Simulation summary

- Ta4GaAlC2 [P-6m2], (11-20) surface, 7.7 Å film: HSE average DOS within approximately ±0.2 eV of the Fermi level 0.444 states/eV per atom
- CaGa2GePd(100) surface [I4mm], 8.2 Å thick: HSE average DOS within approximately ±0.2 eV of the Fermi level 0.267 states/eV per atom
- Ca2RhZn3 [P63/mmc], (10-10) surface, 4.6 Å film: GGA-PBEsol average DOS within approximately ±0.2 eV of the Fermi level 0.690 states/eV per atom
- LiC6 [P6/mmm], (10-10) surface, 3.7 Å film: DFT-LDA average DOS within approximately ±0.2 eV of the Fermi level 0.185 states/eV per atom